Simulation summary

Calculations on HgMnTe (P4/nmm) with DFT (r2SCAN) yield a mass per unit volume of 6.85 g/cm^3, an energy above the lowest-energy combination of other phases of 41 meV per atom, an E_coh per atom of 2.35 eV/atom and a N(E_F) of 0.20 per eV per atom.

With DFT (PBE), we obtain for Cr4Pt3Ge (P4/mmm) a mass per unit volume of 12.54 g/cm^3, an energy above the lowest-energy combination of other phases of 17 meV per atom, an E_coh per atom of 4.88 eV/atom and a N(E_F) of 0.29 per eV per atom.